DFT results

## Mn4Co2PbSi (P-4m2)
HLE17 results
density of states within about 0.2 eV of the Fermi energy: 0.692 states/eV per atom
spin polarization near E_F: -50.02 %
highest spin moment of any atom: 3.752 Bohr magnetons